DFT results

- TiN(111) with the next N layer sites fully taken by O and one third of the O capped with H, band of the antisymmetric Ti-O stretch of OH bonded to three Ti (mixed with the antisymmetric Ti-O stretch of O bonded to Mo and three Ti; 5 modes per cell) at the reacting site after the step O-H* + MoO2Cl2 → O-MoO2Cl* + HCl, 0.9 nm² cell: r2SCAN+rVV10 (remark: not checked against measurements; an idealized termination; the product may have lower forms; less sure, as it couples to atoms that were held) I_IR per cell (E ⊥ surface) 0.3 km/mol
- bare Mo(110), band of the symmetric C-H stretch of CH3 bonded to Al (one mode per cell) at the reacting site after the step AlMe3 → AlMe2* + Me*, 1.1 nm² cell: GGA-PBEsol (remark: not checked against measurements; the product may have lower forms) I_IR per cell (E ⊥ surface) 5.4 km/mol
- 2×1-reconstructed (100) face of germanium with each row consisting of identically oriented OH–Ge–Ge–H dimers, band of the Ge-O stretch of OH bonded to Ge (3 modes per cell) at the reacting site after the step O-H* + SiMe3(NMe2) → O-SiMe3* + HNMe2, 1.3 nm² cell: rev-vdW-DF2 (remark: not checked against measurements; the product may have lower forms) I_IR per cell (E ⊥ surface) 44 km/mol
- amorphous InGaZnO4 surface model (OH coverage = 6.9 nm⁻²), band of the bend of OH bonded to Ga and In (the 2nd highest in wavenumber of 4 such; one mode per cell) at the reacting site before the step O-H* + MoO2Cl2 → O-MoO2Cl* + HCl, 1.2 nm² cell: r2SCAN+rVV10 (remark: not checked against measurements; one small patch, and a learned potential made the glass) I_IR per cell (E ⊥ surface) 8.2 km/mol
- 4H-SiC(0001) with one Si–OH bond at every outermost Si atom, band of the Si-O stretch of OH bonded to Si (the higher in wavenumber of 2 such; one mode per cell) at the reacting site after the step O-H* + Hf(NMe2)4 → O-Hf(NMe2)3* + HNMe2, 1.0 nm² cell: r2SCAN+rVV10 (remark: not checked against measurements; an idealized termination; the product may have lower forms) I_IR per cell (E ⊥ surface) 12 km/mol
- Ir(111) with a (2×2) O adlayer at quarter-monolayer coverage in fcc hollows, band of the bend of CH bonded to two C and Ru (mixed with the C-C stretch of CH bonded to two C and Ru; the 4th highest in wavenumber of 7 such; one mode per cell) at the reacting site after the step RuCp2 → C10H9Ru* + H* (RuCp2 dissociates at a C-H bond of a ring), 1.0 nm² cell: rev-vdW-DF2 (remark: not checked against measurements; the product may have lower forms) I_IR per cell (E ⊥ surface) 0.1 km/mol
- OH-terminated α-cristobalite SiO2(101) with 4.9 single Si-OH groups per nm², band of the rock of CH3 bonded to Si (mixed with the antisymmetric Si-C stretch of CH3 bonded to Si; motion of the slab's own bonds; the 3rd highest in wavenumber of 3 such; 2 modes per cell) at the reacting site before the step O-SiMe3* + SiH2(NEt2)2 → O-SiH2(NEt2)* + SiMe3(NEt2) (earlier: SiMe3(NMe2) binds at O-H and loses NMe2 as HNMe2), 1.6 nm² cell: r2SCAN+rVV10 (remark: not checked against measurements; less sure, as it couples to atoms that were held) I_IR per cell (E ⊥ surface) 1.8 km/mol
- 2×1-reconstructed (100) face of silicon with each row consisting of identically oriented NH2–Si–Si–H dimers, band of the Hf-N stretch of NH bonded to Hf and Si (one mode per cell) at the reacting site after the step N-H* + Hf(NEtMe)4 → N-Hf(NEtMe)3* + HNEtMe, 1.2 nm² cell: GGA-PBEsol (remark: not checked against measurements; the product may have lower forms) I_IR per cell (E ⊥ surface) 2.8 km/mol
- β-Si3N4(0001) surface terminated with 6.0 NH2 and 6.0 NH per nm², band of the antisymmetric N-H stretch of weakly hydrogen-bonded NH2 bonded to Si (4 modes per cell) at the reacting site before the step Ru(chd)(CO)3 → Ru(chd)(CO)2* + CO (chd = 1,3-cyclohexadiene), 1.5 nm² cell: rev-vdW-DF2 (remark: not checked against measurements) I_IR per cell (E ⊥ surface) 15 km/mol
- hydroxylated monoclinic HfO2(-111), with 2.3 terminal OH and 2.3 bridging OH per nm², band of the symmetric Si-Cl stretch of Cl bonded to Si (mixed with the Hf-O stretch of O bonded to three Hf and Si; skeletal bend at Si bonded to two Cl, two O and Si; the lower in wavenumber of 2 such; one mode per cell) at the reacting site after the step O-H* + Si2Cl6 → O-Si(SiCl3)Cl2* + HCl (SiCl3 = trichlorosilyl), 1.3 nm² cell: rev-vdW-DF2 (remark: not checked against measurements; the product may have lower forms) I_IR per cell (E ⊥ surface) 13 km/mol
- bare Ru(0001), band of the skeletal bend at C bonded to O and W (mixed with the skeletal bend at W bonded to five C and four Ru; the higher in wavenumber of 2 such; 5 modes per cell) at the reacting site before the step W(CO)5* → W(CO)4* + CO* (earlier: W(CO)6 dissociates at its bond to CO), 1.0 nm² cell: GGA-PBEsol (remark: not checked against measurements) I_IR per cell (E ⊥ surface) 16 km/mol
- ZrO2(-111) (monoclinic, hydroxylated, 4.5 bridging OH/nm²), band of the bend of OH bonded to two Zr (the lower in wavenumber of 2 such; one mode per cell) at the reacting site before the step O-HfCl3* + H2O → O-HfCl2(OH)* + HCl (earlier: HfCl4 binds at O-H and loses Cl as HCl), 1.3 nm² cell: rev-vdW-DF2 (remark: not checked against measurements) I_IR per cell (E ⊥ surface) 45 km/mol
- hydroxylated alpha-Al2O3 (0001) carrying 15.3 × 10¹⁴ bridging OH/cm², band of the bend of OH bonded to two Al (the 2nd highest in wavenumber of 4 such; 2 modes per cell) at the reacting site after the step O-H* + Si(nPr)Cl3 → O-Si(nPr)Cl2* + HCl, 1.4 nm² cell: GGA-PBEsol (remark: not checked against measurements; the product may have lower forms; less sure, as it couples to atoms that were held) I_IR per cell (E ⊥ surface) 36 km/mol
- uncovered (0001) face of cobalt, band of the bend of CH bonded to two C (the 3rd highest in wavenumber of 3 such; one mode per cell) at the reacting site after the step aniline → NHPh* + H* (aniline dissociates at a bond to H), 0.8 nm² cell: GGA-PBEsol (remark: not checked against measurements; the product may have lower forms) I_IR per cell (E ⊥ surface) 2.1 km/mol
- hydroxylated bixbyite Y2O3(111) surface with 3.1 bridging OH/nm², band of the rock of CH3 bonded to Si (the highest in wavenumber of 3 such; 3 modes per cell) at the reacting site after the step O-H* + SiMe3(NMe2) → O-SiMe3* + HNMe2, 1.9 nm² cell: rev-vdW-DF2 (remark: not checked against measurements; the product may have lower forms) I_IR per cell (E ⊥ surface) 9.5 km/mol
- Si0.5Ge0.5(100)-(2×1), with one H on each dimer atom, band of the Si-H stretch of SiH bonded to three Ge (one mode per cell) at the reacting site before the step Si-H* + Hf(NEtMe)4 → Si-Hf(NEtMe)3* + HNEtMe, 1.2 nm² cell: rev-vdW-DF2 (remark: not checked against measurements; one random arrangement of the alloy) I_IR per cell (E ⊥ surface) 19 km/mol